DFT results

LDA gives orthorhombic Hf3VCN3 (Pmmm, no. 47) a spin polarization ratio near the Fermi energy of 26.54 %.

PBEsol predicts that hexagonal TiCoGe (P-62m, no. 189) (+3.6% biaxial strain in the (0001) plane) has a spin polarization ratio near the Fermi energy of 2.90 %, a highest spin moment of any atom of 0.481 Bohr magnetons, an E_strain of 18.83 meV per atom and a direction-averaged in-plane stress σip (positive for tension) of 6.012 GPa.

LDA gives hexagonal CrPb2 (P6422, no. 181) a spin polarization ratio near the Fermi energy of -0.29 % and a highest spin moment of any atom of 4.240 Bohr magnetons.

PBEsol predicts that orthorhombic ScTiAg2 (Pmma, no. 51) has a spin polarization ratio near the Fermi energy of 19.01 %.

HSE06 gives tetragonal MnRh2Al3 (P4/mmm, no. 123) (+3% biaxial strain in the (110) plane, other dimensions held) (remark: doubtful: the cells may be in different spin or electronic states, so their differences needn't come from the stated change) a spin polarization ratio near the Fermi energy of -28.59 %, a highest spin moment of any atom of 4.100 Bohr magnetons, an E_strain of 14.25 meV per atom and a direction-averaged in-plane stress σip (positive for tension) of 5.452 GPa.

AM05 predicts that trigonal Au2CrO2 (P-3m1, no. 164) (+0.5% biaxial strain in the (0001) plane) has a spin polarization ratio near the Fermi energy of 87.37 % and a highest spin moment of any atom of 2.197 Bohr magnetons.

HSE06 predicts that hexagonal LaCoZn (P-6m2, no. 187) (on the lattice of LaIrZn) has a spin polarization ratio near the Fermi energy of -38.17 % and a highest spin moment of any atom of 2.037 Bohr magnetons.

rVV10 gives ZrMoS3Te (P3m1) a spin polarization ratio near the Fermi energy of 46.45 %.

HSE06 predicts that rhombohedral RhCu (R-3m, no. 166) (on the lattice of PtCu) has a spin polarization ratio near the Fermi energy of -29.63 % and a highest spin moment of any atom of 0.618 Bohr magnetons.

TPSS predicts that tetragonal Sc4HfTiIn6 (I4/mmm, no. 139) has a spin polarization ratio near the Fermi energy of 19.20 % and a highest spin moment of any atom of 0.328 Bohr magnetons.

optB88-vdW gives rhombohedral InCrO2 (R-3m, no. 166) (+1.5% biaxial strain in the (11-20) plane, other dimensions held) (remark: doubtful) a spin polarization ratio near the Fermi energy of 63.91 %.

HSE06 gives tetragonal Ba2RuSnO6 (P4/mmm, no. 123) (remark: doubtful) a spin polarization ratio near the Fermi energy of -98.96 %, a G_VRH of 90.36 GPa, an E_Hill of 231.0 GPa, an elastic stiffness constant C11 of 326.1 GPa, an elastic stiffness constant C12 of 111.2 GPa and an elastic stiffness constant C13 of 101.3 GPa.

vdW-DF gives cubic LuCo4Au (F-43m, no. 216) a spin polarization ratio near the Fermi energy of -82.63 % and a highest spin moment of any atom of 1.454 Bohr magnetons.

WC predicts that cubic MnPdNi4 (F-43m, no. 216) (remark: doubtful) has a spin polarization ratio near the Fermi energy of -25.48 %.

PBEsol gives tetragonal Y2MoO2 (I4/mmm, no. 139) (remark: not the ground state; doubtful) a spin polarization ratio near the Fermi energy of -59.85 %.